compound  space group  system  theory  remark  result
ScSi2NbO8  I-4  neutral niobium vacancy (VNb), 48-atom cell, from the pure elements  BEEF-vdW  doubtful: it includes the strain energy of another functional's geometry  E_form 16.41 eV
ordered W0.5Mo0.5S0.25Te1.75  P1  antimony incorporated on the tellurium sublattice (SbTe) (site 6 of 7), 1 in 14  HSE06  -  calculated ε(lowest unoccupied) − ε(highest occupied) 0.000 eV
intermetallic Co2PdNi  I-4m2  neutral cobalt vacancy (VCo) (site 2 of 2), 32-atom cell, from the pure elements  PBEsol  -  E_form 1.54 eV
intermetallic CaMgLa2  P4/mmm  -  LDA  doubtful: it includes the strain energy of another functional's geometry  E_form 0.05 eV atom⁻¹
titanium palladium silicide Ti2PdSi2  P4/mbm  (100)-oriented surface, 12.4 Å film  HSE06  -  calculated band gap E_g 0.00 eV
Sr2GeO4  Fddd  (010) surface, 10.4 Å film  r2SCAN+D3(BJ)-ATM  -  calculated smallest direct gap 3.286 eV
Mg2Zn4Se4TeS  Cm  -  r2SCAN  -  V/N 24.3 Å³ per atom
intermetallic HfTiMnRu  F-43m  -  MACE-MPA-0 (machine-learned potential)  -  V/N 15.3 Å³ per atom
intermetallic Mg2Pt(101) surface  I4/mcm  14.7 Å film  LDA  doubtful  density of states within about 0.2 eV of the Fermi energy 0.368 states/eV per atom
intermetallic YCoAl2  -  (001)-oriented film, about 14 Å thick, with Si for the outermost Al  PBEsol  -  density of states within about 0.2 eV of the Fermi energy 0.686 states/eV per atom
intermetallic Ru2ZnAl3(110) surface  P4/mmm  8.8 Å film  r2SCAN  -  density of states within about 0.2 eV of the Fermi energy 0.329 states/eV per atom
BaRh2F12  P-1  sheet, 1 layer  rVV10  -  calculated band gap E_g 0.00 eV